With r²SCAN, we obtain for Li2Tl2SnTe4 (space group Ibam) a r2SCAN electronic dielectric constant of 8.45.
Calculations on NbNi2ScSn2 (space group I-42d) with r²SCAN yield a r2SCAN electronic dielectric constant of 20.55.
Calculations on CCsF3O (space group P21/c) with r²SCAN yield a r2SCAN electronic dielectric constant of 2.05.
Calculations on NbBO4 (space group I41/amd) with r²SCAN yield a r2SCAN electronic dielectric constant of 5.47.